Calculated properties

crystal	symmetry	case	functional	volume [Å³/atom]
TaMo5N6	C2/m, No. 12	uniaxial [010] strain of -2.4%	PBEsol	9.8
YLuO3	P3m1, No. 156	-	PBE	13.1